Si7C (Pm), on the lattice of Ge7C by optB88-vdW → density of states N(E) averaged over approximately E_F ± 0.2 eV 0.057 states/eV per atom
Ag2Zn2In2Te3Se3 (P1) by r2SCAN (remark: doubtful: the gap is so narrow that the bands may be inverted) → hole effective mass (harmonic mean over directions) 0.674 m_e